Calculated properties

According to PBEsol+SOC + Landauer transport, Zn at the Σ5(001) twist GB in fcc Ir (substitutional solute on the Ir site, 2.71 atoms nm⁻²) (remark: the same calculation in r2SCAN missed its lab check on pure metals' clean boundaries; may not be converged) has an excess specific resistance relative to the clean boundary of 0.173 fΩ m², an area-specific resistance of 0.785 fΩ m², a 1 − T̄ (T̄ = mean electron transmission probability) of 60.2 % and a Landauer conductance divided by cross-sectional area of 0.7662 ×10¹⁵ S/m². At the LAK + Landauer transport level, B at the Σ13 (431)[-111] symmetric tilt grain boundary in bcc W (interstitial, 3.91 solute atoms per nm²) (remark: the same calculation in r2SCAN missed its lab check on pure metals' clean boundaries; the solute changed the boundary's structure; the functionals differ widely on the added resistance; may not be converged) shows an excess specific resistance relative to the clean boundary of -0.28 fΩ m², an area-specific resistance of 1.62 fΩ m², a 1 − T̄ (T̄ = mean electron transmission probability) of 53.7 % and a Landauer conductance divided by cross-sectional area of 0.3324 ×10¹⁵ S/m². At the PBEsol + Landauer transport level, Sc at the Σ5 twist boundary on the (001) plane of bcc Mo (substitutional solute on the Mo site, 1.01 atoms nm⁻²) (remark: the same calculation in r2SCAN missed its lab check on pure metals' clean boundaries; may not be converged) shows an excess specific resistance relative to the clean boundary of 0.020 fΩ m², an area-specific resistance of 1.09 fΩ m², a 1 − T̄ (T̄ = mean electron transmission probability) of 58.1 % and a Landauer conductance divided by cross-sectional area of 0.5330 ×10¹⁵ S/m². At the LAK + Landauer transport level, tungsten replacing aluminum at a Σ5 (210)[001] symmetrical tilt boundary in CsCl-structured NiAl (2.73 solute atoms/nm²) (remark: the same calculation in r2SCAN missed its lab check on pure metals' clean boundaries; may not be converged) shows an excess specific resistance relative to the clean boundary of 0.468 fΩ m², an area-specific resistance of 1.32 fΩ m², a 1 − T̄ (T̄ = mean electron transmission probability) of 57.2 % and a Landauer conductance divided by cross-sectional area of 0.4336 ×10¹⁵ S/m². At the LAK + Landauer transport level, Ni in the Σ17 (410)[001] symmetrical tilt grain boundary of fcc Cu (substitutional solute on the Cu site, 3.79 atoms nm⁻²) (remark: the same calculation in r2SCAN missed its lab check on pure metals' clean boundaries; the solute hardly binds there; the solute's site lies off the boundary plane; may not be converged) shows an excess specific resistance relative to the clean boundary of 0.074 fΩ m², an area-specific resistance of 0.207 fΩ m², a 1 − T̄ (T̄ = mean electron transmission probability) of 19.0 % and a Landauer conductance divided by cross-sectional area of 0.9175 ×10¹⁵ S/m². At the PBEsol + Landauer transport level, W at the Σ9 (221)[1-10] symmetric tilt grain boundary in fcc Rh (substitutional solute on the Rh site, 2.31 atoms nm⁻²) (remark: the same calculation in r2SCAN missed its lab check on pure metals' clean boundaries; may not be converged) shows an excess specific resistance relative to the clean boundary of 0.103 fΩ m², an area-specific resistance of 0.510 fΩ m², a 1 − T̄ (T̄ = mean electron transmission probability) of 53.4 % and a Landauer conductance divided by cross-sectional area of 1.046 ×10¹⁵ S/m². According to PBEsol + Landauer transport, Cl at the symmetric tilt GB in hcp Ru with boundary plane (10-13) and tilt axis [1-210] (substitutional solute on the Ru site, 2.25 atoms nm⁻²) (remark: the same calculation in r2SCAN missed its lab check on pure metals' clean boundaries; may not be converged) has an excess specific resistance relative to the clean boundary of 0.16 fΩ m², an area-specific resistance of 0.480 fΩ m², a 1 − T̄ (T̄ = mean electron transmission probability) of 45.6 % and a Landauer conductance divided by cross-sectional area of 0.9496 ×10¹⁵ S/m².